First-principles data

formula  space group  system  functional  remark  result
first intermediate in the aqueous cleavage of the Si-N bond of SiH(NH2)2-NHSiH3 (a cluster model of hydrogen-rich nitride or polysilazane) by water (helped by H3PO4)  -  3 further explicit waters, etchant at 1 mol/L, associative path; at this point: adduct  B3LYP-D4/C-PCM  -  distance between the central Si and the leaving N 1.731 Å; Si–O distance to the incoming group 1.814 Å; angle θ between the newly formed bond and the bond to the leaving group (LG) 90 °
β-Si3N4(0001) with 6.0 OH and 6.0 NH per nm²  -  reaction N-H* + HfI4 → N-HfI3* + HI, 1.50 nm² cell  r2SCAN+rVV10  this method missed its lab check on barriers; includes a surface proton's move; other bonds change too; the saddle may be that of another motion; the slab has a lower form  activation barrier from the adsorbed state 2.51 eV
C-substituted perovskite SrTiO3 (1 C on Ti sites per 8 formula units)  -  stress-free, space group P1, pseudocubic axes a ≤ b ≤ c  PBEsol on r2SCAN+rVV10 geometries  not checked against measurements  average Born effective charge of C along the a axis 2.17 e; average C Born charge Z* parallel to b 2.62 e; mean Born effective charge Z*cc of C 2.88 e; average Born effective charge of O along the a axis -2.77 e; average O Born charge Z* parallel to b -2.80 e; mean Born effective charge Z*cc of O -2.79 e
Rh  Fm-3m  Au on Rh's site at the coherent twin boundary on (111)  r²SCAN  not checked against measurements  segregation energy at the site closest to the fault plane (negative = bound) -0.022 eV
a free-standing (100) film of 5 cation layers cut from rock salt (Fm-3m) ZnO  -  bare  r2SCAN+rVV10  not checked against measurements  layer-resolved ECoN averaged over both slab faces, cation layer 1 from the surface 5.0; layer-resolved ECoN averaged over both slab faces, cation layer 2 from the surface 6.0; layer-resolved ECoN averaged over both slab faces, cation layer 3 from the surface 6.0
AlCl3/α-cristobalite SiO2(101), single-silanol density 4.9 nm⁻²  -  undissociated, 0.61 molecules/nm²  r2SCAN+rVV10  -  length of the shortest adsorbate-to-surface Al-O bond 1.87 Å; minimum H-bond length, surface O-H···Cl (H···acceptor distance) 2.30 Å; largest adsorption-induced change in Al-Cl bond length 0.077 Å
Ir(111)-(2×2) with 0.25 ML of O in fcc sites  -  surface Ir atom (bonded to 9 Ir, and to N of the adsorbate; 1.2 Å below the adsorbate-free surface's top heavy atom) beside intact adsorbed benzotriazole, adsorbate coverage of 0.98 per nm²  r2SCAN ΔSCF on r2SCAN+rVV10 geometries  its lab check passed, but had no case like this  Ir 4f7/2 core-level binding energy relative to EF (calibrated against one experimental peak) 60.63 eV; Ir 4f7/2 core-level shift with respect to the substrate line -0.18 eV; Ir 4f7/2 CLS in the initial-state approximation, relative to the substrate peak -0.34 eV; Ir 4f7/2 final-state shift vs. the substrate line 0.16 eV
hexagonal 2H-MoSe2 (P63/mmc) with Mo sites 2% occupied by V (3.2×10²⁰ dopants/cm³)  -  periodically doped bulk layered solid, neutral dopants, cell held at the pristine r2SCAN+rVV10 size and shape, no spin-orbit interaction  LAK on r2SCAN+rVV10 geometries  not checked against measurements  hole–dopant scattering potential (rms matrix element × cell volume) for states 0.44 Å⁻¹ apart and 0.25 eV from the band edge 140 eV Å³